| Crystal | Space group | Functional | Result | lab value |
|---|---|---|---|---|
| rock-salt LiBr | Fm-3m | HSE06+D3 | a-axis length 5.339 Å | a = 5.49 Å (NaCl structure, x-ray diffraction) |
| 2H-WSe$_2$ | - | OFR2 | a-axis length 3.292 Å; c-axis lattice parameter 13.347 Å | a = 3.286 Å (2H) |